{"compound": "pseudomorphic Cu on bare θ-TaN(0001), ending in Ta", "system": "3 monolayers", "method": "r2SCAN+rVV10", "remark": "the slab's magnetism may be an artefact", "WF [eV]": 4.60, "minimum interatomic distance between the first monolayer and substrate Ta [Å]": 2.69, "net atomic charge from Bader analysis, per first-layer atom [e]": -0.32, "abs(μ_spin) per atom (Hirshfeld, top layer) [μB]": 0.00, "d-band center of the top layer relative to the Fermi level [eV]": -2.06}
{"compound": "IGZO (ZnInGaO4)", "space_group": "R3m", "system": "rhodium-for-gallium substitution", "method": "r²SCAN", "remark": "the spin is unsure", "unpaired-spin count for q = +2": 4, "unpaired-spin count for q = +1": 3, "unpaired-spin count for q = 0": 2, "unpaired-spin count for q = -1": 1, "local magnetic moment on the Rh atom in charge state +2, within its PAW sphere [μB]": 2.09, "local magnetic moment on the Rh atom in charge state +1, within its PAW sphere [μB]": 1.93}